DFT results

Al₃GaAs₂Sb₂ [Cm, no. 8] by LAK → hole effective mass (harmonic mean over directions) 0.202 mₑ
SnAl₂MgO₆ [R3, no. 146] by DFT-LDA → hole effective mass (harmonic mean over directions) 1.760 mₑ
CdPbSTe [P3m1, no. 156] by PBEsol+D3(BJ) → hole effective mass (harmonic mean over directions) 0.377 mₑ
Ga₃Cd₃Te₂SeI₃ [P31m, no. 157] by rVV10 → hole effective mass (harmonic mean over directions) 0.258 mₑ, VRH shear modulus G 11.30 GPa, E_Hill 29.11 GPa, C11 49.32 GPa, C12 14.69 GPa
AlRhZrSr [F-43m, no. 216] by TASK → hole effective mass (harmonic mean over directions) 0.336 mₑ
MgZnPb2Br8 [C2/m] by r²SCAN → hole effective mass (harmonic mean over directions) 0.880 mₑ
Sn₂TeS₆ [P-31m, no. 162] by r²SCAN+D3(BJ) → hole effective mass (harmonic mean over directions) 1.475 mₑ
SnMgS₂ [P3m1, no. 156] by GGA-PBEsol → hole effective mass (harmonic mean over directions) 0.743 mₑ, VRH shear modulus G 16.61 GPa, E_Hill 44.96 GPa, C11 79.71 GPa, C12 36.83 GPa